DFT results

[r2SCAN meta-GGA] PdNiK4As4 in No. 12: V/N = 27.3 A^3/atom
[HSE06 hybrid DFT] CrVBr3Cl3, 2D slab (remark: doubtful: it includes the strain energy of another functional's geometry): E_mix (reference: VCrCl6 and VCrBr6 sheets of the same type) = -62.79 meV atom⁻¹